HSE06 on r²SCAN geometries run on a-GaZnO (Ga:Zn = 5:1), O atom (bonded to 3 Ga at 1.89 to 1.98 Å), defect-free, quenched sample 7 (remark: such values missed their lab check; a learned potential made the glass) finished: C_Q (e²qQ/h) of ¹⁷O = 3.62 MHz